First-principles data

compound	space group	system	functional	remark	result
IrO2	P42/mnm	(101) surface, 5.2 Å film	r²SCAN	-	density of states within about 0.2 eV of the Fermi level 0.542 states/eV per atom
tetragonal AlCu2Ti	P4mm, #99	Sc_Ti defect (site 2 of 3), 1 out of 12	r²SCAN+SOC	doubtful: it includes the strain energy of another functional's geometry	substitution energy 0.33 eV
Gd2AgZn	P4/mmm	(110) surface, 7.6 Å film	HSE06	-	net moment 3.95 μB per atom
cubic SnFe3 (111) surface	Pm-3m, #221	film 8.6 angstroms in thickness	PBEsol	-	largest spin moment on one atom 2.375 μB